First-principles data

crystal, system, functional, remark, Ru 3d5/2 relative binding energy (substrate line set to zero) [eV], initial-state term of ΔEB(Ru 3d5/2) relative to the substrate line [eV], Ru 3d5/2 final-state shift vs. the substrate line [eV]
bare (110) face of RuAl, "surface Ru atom (bonded to H, 6 Al and 4 Ru, and to C and Pt of the adsorbate; 0.2 Å above the adsorbate-free surface's top heavy atom) beside intact adsorbed Pt(MeCp)Me3, coverage 1.00 per nm²", r2SCAN ΔSCF on r2SCAN+rVV10 geometries, "its lab check passed, but had no case like this; partly dissociated, with a bond stretched by over 18%; at best metastable, as a reacted form is lower", 0.46, 0.55, -0.09